First-principles data

Within r²SCAN+rVV10, Fm$\bar{3}$m NiSi$_2$ (110) on a C2/c NdB$_3$O$_6$ (10$\bar{1}$) substrate (remark: this method failed a lab check: work of separation) is found to have an interfacial work of separation of 0.43 J m⁻².